Simulation summary

* CaSnSiO5 in P-1: r²SCAN density 4.53 g/cm³, energy above competing phases -3 meV/atom, cohesive energy 5.78 eV/atom [measured: CaSnSiO5 (malayaite, C2/c): density = 4.3 g/cm³]
* Ba₂Cl₃Te in No. 1: r2SCAN+rVV10 density 4.43 g/cm³, energy above competing phases 68 meV/atom, cohesive energy 4.38 eV/atom
* Mn2TiO4 in P4322: r2SCAN+U density 4.51 g/cm³, energy above competing phases 0 meV/atom [measured: density = 4.49 g/cm³ (α, slowly cooled)]
* KRh₂Sb₂ in No. 139, non-spin-polarized: r²SCAN density 6.43 g/cm³, cohesive energy 3.92 eV/atom, states at Fermi level 0.34 per eV per atom
* Br₆Cs₂NaTe in No. 139: r2SCAN+rVV10 density 4.07 g/cm³, cohesive energy 2.70 eV/atom
* LuO₈Sb₃ in No. 5: r2SCAN+rVV10 density 7.44 g/cm³, energy above competing phases 54 meV/atom, cohesive energy 5.05 eV/atom
* antiperovskite Mn3GaC in Pm-3m, no spin: r²SCAN density 7.76 g/cm³, cohesive energy 3.77 eV/atom, states at Fermi level 1.60 per eV per atom
* GeNa₂O₆Te in No. 146: r²SCAN density 4.74 g/cm³, energy above competing phases -44 meV/atom, cohesive energy 4.22 eV/atom
* OV in No. 194: r²SCAN density 5.74 g/cm³, cohesive energy 5.97 eV/atom [measured: OV (cubic, Fm-3m): cohesive energy = 6.1555 eV per atom (0 K); OV (rock-salt, Fm-3m): density = 5.758 g/cm³ (287 K)]
* I₁₀La₆Pt in No. 2: r2SCAN+rVV10 density 5.38 g/cm³, energy above competing phases 18 meV/atom, cohesive energy 4.31 eV/atom
* Co₂MnSi in No. 221: PBE density 7.43 g/cm³, energy above competing phases 84 meV/atom, cohesive energy 4.97 eV/atom, states at Fermi level 0.28 per eV per atom
* F₆SrZr in No. 225: PBE density 2.73 g/cm³, energy above competing phases -33 meV/atom, cohesive energy 5.70 eV/atom
* NaO₄Ru₂ in No. 2: r2SCAN+rVV10 density 5.65 g/cm³, energy above competing phases 65 meV/atom, cohesive energy 4.97 eV/atom
* Ba₃Cd₂Li₂S₆ in No. 164: r2SCAN+rVV10 density 4.14 g/cm³, cohesive energy 4.01 eV/atom
* Au₄Cd₂Eu in No. 139: r²SCAN density 13.36 g/cm³, energy above competing phases -54 meV/atom, cohesive energy 3.10 eV/atom, states at Fermi level 0.38 per eV per atom
* GdBe2GeSi in I4mm: r²SCAN density 5.95 g/cm³, energy above competing phases 97 meV/atom, cohesive energy 4.37 eV/atom, states at Fermi level 0.28 per eV per atom
* Na3NbO4 in P-43m: r²SCAN density 2.97 g/cm³, energy above competing phases 78 meV/atom, cohesive energy 4.99 eV/atom [measured: Na3NbO4 (monoclinic, C2/m): density = 3.84 g/cm³]
* CaO₆Ru₂Y in No. 38: r²SCAN density 6.36 g/cm³, energy above competing phases 36 meV/atom, cohesive energy 5.84 eV/atom, states at Fermi level 0.17 per eV per atom
* Br₄Cs₄ITl in No. 87: PBE density 3.95 g/cm³, energy above competing phases 15 meV/atom, cohesive energy 2.74 eV/atom
* CFKMnO₃ in No. 188: r²SCAN density 3.01 g/cm³, energy above competing phases -10 meV/atom, cohesive energy 5.12 eV/atom
* Cs₂O₂ in No. 71: r²SCAN density 4.70 g/cm³, energy above competing phases -84 meV/atom, cohesive energy 2.91 eV/atom [measured: density = 4.74 g/cm³ (powder, X-ray density)]
* O₁₀Sr₄Ti₃ in No. 139: r2SCAN+rVV10 density 5.10 g/cm³, energy above competing phases -1 meV/atom, cohesive energy 6.49 eV/atom
* Sr3SbO in Pm-3m: PBE density 4.91 g/cm³, energy above competing phases 128 meV/atom, cohesive energy 3.65 eV/atom, states at Fermi level 0.58 per eV per atom
* AuBrI₂ in No. 12: r2SCAN+rVV10 density 5.82 g/cm³, energy above competing phases 74 meV/atom, cohesive energy 2.03 eV/atom, states at Fermi level 0.47 per eV per atom
* Co₄Ge₂Lu in No. 136: r²SCAN density 9.58 g/cm³, energy above competing phases 62 meV/atom, cohesive energy 4.72 eV/atom, states at Fermi level 0.61 per eV per atom
* Cs2I in I41/amd: PBE density 2.66 g/cm³, energy above competing phases 59 meV/atom, cohesive energy 1.90 eV/atom, states at Fermi level 0.50 per eV per atom
* ClH₃Si in No. 36: r2SCAN+D4 density 1.30 g/cm³, energy above competing phases 8 meV/atom
* CoB3P5 in Pmma, no spin: PBE density 3.67 g/cm³, cohesive energy 4.97 eV/atom, states at Fermi level 0.11 per eV per atom
* Br₃CsSn in No. 33: r2SCAN+rVV10 density 4.30 g/cm³, energy above competing phases 0 meV/atom, cohesive energy 3.09 eV/atom
* Mn₂O₆Te in No. 31: PBE density 4.83 g/cm³, energy above competing phases 170 meV/atom, cohesive energy 4.50 eV/atom [measured: Mn2O6Te (trirutile, P42/mnm): density = 5.72 g/cm³ (powder, X-ray density)]
* CuNi₂Ti in No. 123: r²SCAN density 7.97 g/cm³, cohesive energy 4.67 eV/atom, states at Fermi level 1.07 per eV per atom
* NiMoN2 in P63/mmc: r²SCAN density 8.06 g/cm³, cohesive energy 5.24 eV/atom